First-principles data

Formula; Symmetry; System; Method; Remark; Result
wurtzite AlN alloyed with B at 25% of the cation sites; -; zero stress, one Al₃₆B₁₂N₄₈ special quasirandom structure (SQS); r²SCAN; the same calculation in r2SCAN+rVV10 missed its lab check; electromechanical coupling kt² 2.4 %
non-crystalline HfO₂ with 6.7 surface OH groups per square nanometer; -; "reaction MoO2Cl2 → MoO2Cl* + Cl* at a full inhibitor layer of acetylacetone (enol) (bound by Hacac + OH* → C5H7O2* + H2O; 3.3 per nm²), less one molecule per cell,, slab cell with a surface area of 1.19 nm²"; ωB97M-V//r2SCAN+rVV10; "not checked against measurements; one patch of a glass that a learned potential made"; reaction energy (from the separated reactants to the adsorbed products) -1.43 eV
Si (001) (2×1 phase, H-capped elsewhere); -; band of the antisymmetric Si-H stretch of SiH3 bonded to Ge (2 modes per cell) at the reacting site after the step SiH3Cl(g) → SiH3* + Cl* (at neighbouring atoms of two dimers in one row (bare Ge and bare Ge)), A_cell = 2.4 nm²; rev-vdW-DF2; the product may have lower forms; harmonic wavenumber (intensity-weighted mean) 2159 cm-1
amorphous InGaZnO4 (cooled at 3 K/ps); -; "O atom (of a hydroxyl; neighbours In at 2.19 Å (which has 6 O), In at 2.20 Å (5 O), In at 2.29 Å (5 O); H at 0.997 Å; 1.0 Å from the defect) at interstitial H (charge +1; as a hydroxyl; nearest metals In at 2.5 Å, In at 2.7 Å, In at 2.7 Å, Zn at 2.7 Å and Ga at 2.7 Å)"; LAK ΔSCF on r2SCAN geometries; "a learned potential made the glass; without the cell's charged background, about 0.2 eV higher per unit of positive charge"; core-level O 1s binding-energy shift (relative to its element's mean in the defect-free film) 1.75 eV
silicon carbide; No. 186; one As atom replacing one C atom at the (0001)-plane stacking fault SF(4,1), polytype 4H, Zhdanov indices listed towards the silicon face, defect charge +1, with respect to its bulk h site on whichever side of the polar fault is lower in energy; r2SCAN (VASP); "not checked against measurements; uncertain by about 0.005 eV from the potential step across the fault"; "site energy (0.3 Å from the fault's middle towards the anion face, in cubic stacking) 0.109 eV; site energy (2.2 Å from the fault's middle towards the cation face, in cubic stacking) 0.170 eV; site energy (2.8 Å from the fault's middle towards the anion face, in cubic stacking) 0.005 eV; site energy (4.7 Å from the fault's middle towards the cation face, in hexagonal stacking) 0.132 eV; site energy (9.8 Å from the fault's middle towards the cation face, in cubic stacking) 0.071 eV"
InP; F-43m; Ga on In's site at the coherent twin boundary on (111), a rotation twin, charge 0, relative to its site in the bulk; HSE06 on r2SCAN geometries (VASP); not checked against measurements; "site energy (1.3 Å from the fault's middle towards the anion face, in hexagonal stacking) 0.016 eV; site energy (2.1 Å from the fault's middle towards the cation face, in cubic stacking) 0.001 eV"
ionizing electron–ZnH(CF₃) collision in the gas phase that yields the ZnH cation, a neutral CF₃ fragment and 2 free electrons; -; -; r2SCAN-D4//ωB97X-D3(BJ); not checked against measurements; thermochemical threshold energy at 0 K 11.02 eV
Lu-doped zinc-blende Al₀.₈₃Sc₀.₁₇N (12.5% of cations replaced); -; zero stress, one Al₃₄Sc₈Lu₆N₄₈ special quasirandom structure (SQS); PBEsol; not checked against measurements; lattice constant a 4.542 Å
wurtzite AlN alloyed with In at 33.3% of the cation sites; -; (0001) epitaxial film, biaxial strain of +2%, alloy modelled by one Al₃₂In₁₆N₄₈ SQS, spatially uniform P reversal passing through hexagonal BN-like layers; r2SCAN+rVV10; -; "volume per cation site (at the transition state) 22.39 Å³; c/a ratio (at the transition state) 1.430; calculated band gap (at the transition state) 2.08 eV"
clean (111) surface of iridium; -; "F atom (bonded to S; F-S 1.67 Å; one of 2 alike) of intact adsorbed SF4, θ = 0.98 nm⁻²"; r2SCAN on r2SCAN+rVV10 geometries; at best metastable, as a reacted form is lower; "Bader charge of F (ground state) -0.66 e; Bader charge of F (with the core hole, counting its charge) 0.00 e; adsorbate's gain of Bader electrons with the core hole (which overstates the charge transfer) 0.56"
an isolated pair of neutral V and Sr atoms; -; lowest electronic state found, head-on collision, by centre-of-mass energy; scalar-relativistic MP2; not checked against measurements; "distance of closest approach (at 100 eV) 1.046 Å; distance of closest approach (at 300 eV) 0.809 Å; distance of closest approach (at 1000 eV) 0.570 Å; distance of closest approach (at 3000 eV) 0.3924 Å"
aluminum antimonide; No. 216; intrinsic stacking fault (ISF) on (111); r2SCAN with an RPA correction; -; fault energy 28.7 mJ/m²
monoclinic arsenic triselenide; No. 14; point defect Cu_As, 4e Wyckoff site, 3 Se neighbours, mean distance 2.43 Å; HSE06; this method missed its lab check on levels; "zero phonon line (electron capture at charge -1) 0.68 eV; relaxation energy (electron capture at charge -1) 0.27 eV; mean phonon energy (electron capture at charge -1) 18 meV; lower bound on the Huang Rhys factor (electron capture at charge -1) 14.6; classical barrier to nonradiative capture (electron capture at charge -1) 0.16 eV; emission peak if radiative (electron capture at charge -1) 0.41 eV"
amorphous Ga-Zn-O with Ga:Zn = 1:2; -; "O atom (bonded to 2 Ga and 2 Zn; to 2 Ga and 1 Zn without the defect; 3.73 Å from the defect) at interstitial H (charge +1; as a hydroxyl; nearest metals Zn at 2.5 Å, Zn at 2.5 Å, Zn at 2.5 Å, Zn at 2.9 Å and Ga at 2.9 Å)"; r²SCAN; "such values missed their lab check; a learned potential made the glass; the sign means little, as η is near 1"; "quadrupole coupling C_Q of ¹⁷O -1.69 MHz; field-gradient asymmetry η 0.90"
second intermediate in the aqueous cleavage of the Ge-O bond of Ge(OH)F2-OGe(OH)3 (a cluster model of GeO2) by acid hydrolysis with H3O⁺; -; "3 further explicit waters, etchant at 1 mol/L, associative path; at this point: adduct"; B3LYP-D4/C-PCM; -; Ge-O distance (bond to the leaving group) 1.833 Å
gaseous Al(SiMe3)Cl; -; name: chloro(trimethylsilyl)aluminium; B2GP-PLYP-D3(BJ)//ωB97X-D3(BJ); not checked against measurements; "vertical ionization energy 6.93 eV; adiabatic ionization energy (the cation is rearranged) 5.92 eV; vertical electron affinity 0.99 eV; adiabatic electron affinity 1.46 eV; anion vertical detachment energy 1.80 eV"
HfZrO4; Pc; interstitial Co, an ordered alloy, in the lowest form on its migration path; PBEsol; "a rival form or path lies close; not checked against measurements"; "relaxation volume (charge +3, Fermi level at the valence band top) 13.9 Å³; relaxation volume (charge +3, Fermi level at the conduction band bottom) 20.7 Å³"
alpha-quartz silica; No. 154; (P_Si + Ga_Si) complex, q = 0; r²SCAN; such values missed their lab check; "initial-state Si 2p binding-energy shift from the perfect crystal (one atom 4.1 Å from the defect's centre) -0.55 eV; initial-state Si 2p binding-energy shift from the perfect crystal (one atom 4.5 Å from the defect's centre) 0.59 eV"
gas-phase reaction AlMe2Cl(OMe2) → AlMe2Cl + Me2O; -; -; r2SCAN-D4//PBE0-D3(BJ); this method missed its lab check; bond dissociation enthalpy at 298 K 99.6 kJ/mol
wurtzite AlN alloyed with Mg and Ti at 16.7% and 16.7% of the cation sites, respectively; -; (0001) film, in-plane biaxial strain +3%, a single quasi-random Al₃₂Mg₈Ti₈N₄₈ configuration; PBEsol; "the same calculation in r2SCAN+rVV10 missed its lab check; functionals disagree widely"; electromechanical coupling kt² 40.0 %
4-layer stack of BN in Ab Bc Ab Bc stacking; -; bottom-up stacking notation, uppercase anions, clamped-ion calculation with symmetric dual-gate doping and 300 K carriers; r2SCAN+rVV10; "not checked against measurements; rough if the carriers fill a light pocket"; "Fermi level minus the valence band maximum with 3×10¹³ holes per cm² 1 meV; Fermi level minus the valence band maximum with 1×10¹³ holes per cm² 36 meV; Fermi level minus the valence band maximum with 0.3×10¹³ holes per cm² 67 meV"
beta-Ga2O3; C2/m; Al on Ga's site next to interstitial O, charge -1, spin 1/2, on the Ga site with 6 O at a mean 2.00 Å, about C1 symmetry; PBEsol on HSE06 geometries; this charge is never the stable one; "net spin on all the Al atoms 0.00 electrons; net spin on all the Ga atoms -0.02 electrons; net spin on all the O atoms 1.02 electrons"
clean (111) surface of silver; -; "surface Ag atom (bonded to 9 Ag; level with the surface's top heavy atom; one of 16 alike)"; PBEsol ΔSCF on r2SCAN+rVV10 geometries; -; "core-level Ag 3d5/2 binding energy (from the Fermi level, calibrated to one measured line) 368.13 eV; core-level Ag 3d5/2 binding-energy shift (relative to the substrate's own line) -0.18 eV"
gas-phase dissociation AlCl3(SMe2)⁻ (in loosely held pieces) → AlCl2(SMe2) + Cl⁻; -; -; ωB97M-V//ωB97X-D3(BJ); not checked against measurements; dissociation energy at 0 K 2.87 eV